{"compound": "tetragonal IrPtAl2", "space_group": "No. 123", "system": "+1% biaxial strain in the (001) plane", "method": "GGA-PBE", "unit cell dimension a [Å]": 2.927, "cell length c [Å]": 6.707, "density ρ [g/cm^3]": 12.76, "average distance from each atom to its closest neighbor [Å]": 2.643, "shortest bond length from Al to its first coordination sphere [Å]": 2.621, "longest center-to-vertex distance in the Al coordination polyhedron [Å]": 2.927}
{"compound": "rhombohedral Al2PSb", "space_group": "No. 160", "system": "-1% biaxial strain in the (10-10) plane", "method": "GGA-PBEsol", "remark": "without LO-TO splitting", "top zone-centre optical mode [cm-1]": 423}